DFT results

At the transition-state theory on ωB97M-V//r²SCAN+rVV10 level, the reaction O-SiH3* + H2O2 → O-SiH2(OH)* + H2O (oxidant's insertion; following O-H* + SiH3(NiPr2) → O-SiH3* + HNiPr2; the grafted Si is bonded to one O of the surface) on α-cristobalite SiO2(101) with 4.9 single silanols per nm² (1.63 nm² cell) (remark: not checked against measurements) shows a lg(k/s⁻¹), adsorbed state → TS, at 300 °C of -0.6 and a lg(k/s⁻¹), adsorbed state → TS, at 400 °C of 1.2.